Calculated properties

| formula | symmetry | system | functional | remark | dislocation binding energy of the defect with charge -1, positive if attractive [eV] |
|---|---|---|---|---|---|
| ZnS (zinc sulfide) | F-43m | S-site P at the 30° Zn-core Shockley partial, Burgers vector 1/6⟨112⟩, line along ⟨110⟩, glide plane (111), core structure: glide set, unreconstructed, one defect per 15.2 Å of line | dielectric-dependent r2SCAN hybrid on r2SCAN geometries | the same calculation in r2SCAN missed its lab check in Si; includes the potential of a charged line, which depends on the cell | 0.89 |